{"formula": "WTaRe2Te8", "sg": "Imm2", "xc": "DFT-LDA", "remark": "doubtful: it includes the strain energy of another functional's geometry", "ΔHf [eV atom⁻¹]": 0.09}
{"formula": "TiSi3O8", "sg": "P2/m", "xc": "DFT (PBEsol)", "conduction-band effective mass [m_0]": 1.09}
{"formula": "InAl6P6Sb", "sg": "R3m", "xc": "HSE06 hybrid DFT", "calculated band gap [eV]": 0.55}
{"formula": "MgTa2S4", "sg": "Imm2", "case": "at 8 GPa", "xc": "DFT (PBEsol)", "V/N [Å^3/atom]": 16.8}
{"formula": "Pt3AuGa4", "sg": "P4/mmm", "xc": "r2SCAN meta-GGA", "electronic density of states near the Fermi level (within about 0.2 eV) [states/eV per atom]": 0.294}
{"formula": "Nb2Rh3", "sg": "Immm", "xc": "TASK", "electronic density of states near the Fermi level (within about 0.2 eV) [states/eV per atom]": 0.786}
{"formula": "TiNBr (titanium nitride bromide)", "sg": "R-3m", "case": "ε_biax = +1.5% in the (0001) plane", "xc": "HSE06+D3(BJ)", "calculated smallest direct gap [eV]": 2.364}
{"formula": "MnPtCu2", "sg": "P4/mmm", "xc": "DFT (PBEsol)", "calculated band gap [eV]": 0.00}
{"formula": "Rh6PtCu", "sg": "C2/m", "xc": "DFT (PBEsol)", "remark": "without LO-TO splitting", "highest Γ-point phonon frequency [cm⁻¹]": 247}
{"formula": "Ca4Sn2S3O5", "sg": "Pm", "case": "-1% biaxial strain in the (001) plane", "xc": "r2SCAN meta-GGA", "calculated smallest direct gap [eV]": 1.242}
{"formula": "Si5Ge3Sn2", "sg": "Cm", "case": "+1.5% [001] uniaxial strain", "xc": "r2SCAN meta-GGA", "energy relative to the unstrained structure [meV per atom]": 2.347, "longitudinal stress in uniaxial tension (+) or compression (−) [GPa]": 2.227}
{"formula": "MnIn2SnO6", "sg": "R3", "case": "(10-10) in-plane biaxial strain of +3%, no out-of-plane cell relaxation", "xc": "HSE06 hybrid DFT", "magnetic moment per atom [μB per atom]": 0.50}
{"formula": "CuTlTe2", "sg": "I-42d", "xc": "TM", "calculated band gap [eV]": 0.00, "expt.": "CuTlTe2 (phase not stated): band gap = 0.9 eV"}
{"formula": "Li3MgCd4", "sg": "P-4m2", "xc": "PET-OMAD-S (machine-learned potential)", "remark": "without LO-TO splitting", "highest Γ-point phonon frequency [cm⁻¹]": 332}
{"formula": "YPo", "sg": "P6_3/mmc", "xc": "PBEsol+SOC", "remark": "doubtful", "Fermi velocity averaged over the Fermi surface [10⁵ m/s]": 3.831}
{"formula": "Cu4Zn2SiGeS8", "sg": "C2", "case": "+3% [010] uniaxial strain", "xc": "MACE-MPA-0 (machine-learned potential)", "energy relative to the unstrained structure [meV per atom]": 2.731, "longitudinal stress in uniaxial tension (+) or compression (−) [GPa]": 1.606}